## In2Ga2AlAs5 (Cm, monoclinic), neutral As interstitial, 30-atom host supercell
PBE results
theoretical gap between filled and empty levels: 0.000 eV
theoretical widest gap near the Fermi level: 0.213 eV

## NbMoS2Se2 (P-6m2, hexagonal), neutral vacant S site, 24-atom cell, chemical potentials of the pure elements
PBE+D3(BJ) results
formation energy: 2.93 eV